Task: estimate the GGA-PBE result for S7SeSn3V (#156).
Answer: calculated E_gap 0.0 eV